Computed values

formula; system; method; remark; shortest distance from the molecule's N to the surface's Al [Å]; shortest distance from the molecule's N to the surface's H [Å]; elongation of the molecule's most stretched Si-N bond on adsorption [%]; net Bader charge of the adsorbed molecule [e]
a-Al2O3 slab with 7.2 surface OH per nm²; tris(dimethylamino)(methyl)silane adsorbed, 1.11 nm² cell; r2SCAN+rVV10; "one patch of a glass that a learned potential made; the slab has a lower form"; 2.12; 1.86; 6; 0.05